{"formula": "N,N'-dimethylacetamidine adsorbed on bare Cu(111)", "case": "intact molecule, surface coverage 1.14 nm^-2", "xc": "vdW-DF2", "min. d(N–Cu), adsorbate N to surface Cu [Å]": 2.17}